DFT results

Im-3m Mo(110)/I-43d Th3P4(110)
functional: r2SCAN+rVV10
remark: this method failed a lab check: work of separation
work of separation: 2.93 J/m²

Fm-3m MgO(100)/Pm-3m BaSnO3(100)
functional: r2SCAN+rVV10
work of separation: 2.32 J/m²
shortest interatomic distance across the interface: 2.12 Å
interface dipole Δ: -0.52 eV